Si(111), with one H on each top Si atom, etch step (*Si)3SiH + I(g) → (*Si)3Si• + HI(g) (I• taking H), 1.15 nm² cell / HSE06-D3(BJ)//r2SCAN+rVV10 with a ωB97M-V cluster correction (remark: r2SCAN+rVV10 missed its lab check on barriers; semilocal DFT tends to lower or remove radicals' barriers; the product is barely a minimum; the saddle may be that of another motion) / reverse barrier (from the adsorbed products): 0.04 eV
a Ge dangling bond (backed by two Si and one Ge) near the interface of SiO2 on relaxed Si0.5Ge0.5(001), 0.5 Å into the Si0.5Ge0.5 from interface 2, total charge 0, reaction: Ge• + H2 → Ge-H + H / RPBE (remark: one path at one site in one model; the released atom ends up bonded, not free; the same calculation in HSE06 missed its lab check) / reverse barrier: 0.75 eV
hydroxylated α-Al2O3(0001), with 15.3 bridging OH per nm², reaction O-H* + Si2Cl6 → O-Si(SiCl3)Cl2* + HCl (first ligand exchange; SiCl3 = trichlorosilyl), 1.37 nm² cell / rev-vdW-DF2//r2SCAN+rVV10 (remark: r2SCAN+rVV10 missed its lab check on barriers; other bonds change too) / reverse barrier (from the adsorbed products): 1.33 eV
H-Ge(100) surface (2×1, 1 H on each dimer atom), etch step (*Ge)GeF3 + HCl(g) → *GeH + GeClF3(g) (HCl breaking the last Ge-Ge back bond; once the site has reacted with 2 HF), simulation cell of 1.28 nm² / rev-vdW-DF2//r2SCAN+rVV10 (remark: r2SCAN+rVV10 missed its lab check on barriers; may include the relief of strain in an etched pit; other bonds change too) / reverse barrier (from an intermediate): 0.53 eV